Simulation summary

- La2Co2Br (P-6m2): r²SCAN Co–Co nearest-neighbor distance 2.35 Å, shortest La–Co distance 3.04 Å, shortest La–Br distance 3.37 Å
- K$_4$PdO$_4$ (I4/m): r²SCAN L* (CIELAB colour) 47, a* 22, yellowness (b*) 24, chroma (C*$_{ab}$) 33
- Tl$_2$SrThCl$_8$ (Pmmm): HSE theoretical band gap 4.29 eV
- Tl2SmErSe4 (P2/m): r2SCAN+rVV10 Se 4p-band center vs. VBM (occupied states) -2.69 eV
- Ti$_2$IrPdCu$_2$Al$_2$ (P$\bar{4}$m2): r²SCAN formation energy from the elements -0.65 eV atom⁻¹
- CaMgMnO4F (C2/c): r2SCAN+U magnetic moment per atom 0.00 Bohr magnetons per atom
- Mn$_2$FeO$_5$ (Cmcm): r2SCAN+U C11 243 GPa, C12 137 GPa, C13 108 GPa, C22 239 GPa, C23 101 GPa, C33 335 GPa
- CaPb$_2$SnS$_4$ (P2/m): HSE theoretical band gap 0.42 eV